Simulation summary

When ScGa₃S₆ (#144) is calculated with DFT (r2SCAN), the bulk modulus B is 33 GPa.
When LiBe₂GaSe₄ (#31) is calculated with r2SCAN+rVV10, the bulk modulus B is 60 GPa.
We ran r2SCAN+rVV10 on MgBe₄Se₅ (#82) and found that its bulk modulus B is 74 GPa.
When Nb₄WBe₂Si (#140) is calculated with DFT (r2SCAN), the bulk modulus B is 201 GPa.
When Sm₃VO₇ (#12) is calculated with DFT (r2SCAN), the bulk modulus B is 96 GPa.
We ran DFT-PBEsol on ordered Cu₂Mg₀.₅Zn₀.₅GeO₄ (#10) and found that its bulk modulus B is 153 GPa.
When PaU₃MoRe (#156) is calculated with r2SCAN+rVV10, the bulk modulus B is 192 GPa.
We ran DFT (r2SCAN) on molybdenum trioxide (MoO₃) (#4) and found that its bulk modulus B is 33 GPa.
When Sc₄HfN₅ (#87) is calculated with DFT-PBEsol, the bulk modulus B is 228 GPa.
We ran DFT (r2SCAN) on NaLuO₂ (#166) and found that its bulk modulus B is 98 GPa.
We ran DFT (r2SCAN) on AcPtSb (#194) and found that its bulk modulus B is 91 GPa.
We ran DFT (r2SCAN) on SrRhIrP₂ (#154) and found that its bulk modulus B is 136 GPa.
We ran DFT (r2SCAN) on Y₅NbMo₂O₁₆ (#13) and found that its bulk modulus B is 124 GPa.
When Ba₅Nb₂O₉ (#139) is calculated with DFT (r2SCAN), the bulk modulus B is 114 GPa.
When NbPTe (#71) is calculated with r2SCAN+rVV10, the bulk modulus B is 92 GPa.
We ran DFT-PBEsol on MgNi₂Si (#225) and found that its bulk modulus B is 159 GPa.
When NdZn₃Sn (#107) is calculated with DFT (r2SCAN), the bulk modulus B is 75 GPa.
We ran DFT (r2SCAN) on Ni₆ZrO₈ (#225) and found that its bulk modulus B is 190 GPa.
When copper titanate (CuTiO₃) (#2) is calculated with r2SCAN+U, the bulk modulus B is 143 GPa.
We ran DFT (r2SCAN) on WMnB₂ (#38) and found that its bulk modulus B is 277 GPa.
When CaYHf₂N₄ (#74) is calculated with DFT (r2SCAN), the bulk modulus B is 206 GPa.
We ran r2SCAN+U on Tl₃MoNF₅ (#1) and found that its bulk modulus B is 31 GPa.
When bixbyite-type Zr₂ON₂ (#73) is calculated with DFT (r2SCAN), the bulk modulus B is 216 GPa.
We ran r2SCAN+rVV10 on ordered BaSn₂Te₂.₅Se₀.₅ (#164) and found that its bulk modulus B is 42 GPa.
When ZnV₄Se₈ (#216) is calculated with DFT (r2SCAN), the bulk modulus B is 64 GPa.
We ran DFT (r2SCAN) on LiBe₂AlGe₄S₈Cl₈ (#9) and found that its bulk modulus B is 10 GPa.
When NbNOF₆ (#2) is calculated with r2SCAN+rVV10, the bulk modulus B is 25 GPa.
When ordered Hf₀.₅Zr₀.₅B₂ (#191) is calculated with DFT (r2SCAN), the bulk modulus B is 250 GPa.
We ran DFT (r2SCAN) on Sc₄MgB₆ (#65) and found that its bulk modulus B is 118 GPa.
We ran r2SCAN+D4 on Sb₂Te₂S (#166) and found that its bulk modulus B is 29 GPa.
We ran DFT (r2SCAN) on CsCl-type ZrZn and found that its bulk modulus B is 115 GPa.
When Tl₂HgInO₄ (#123) is calculated with DFT (r2SCAN), the bulk modulus B is 116 GPa.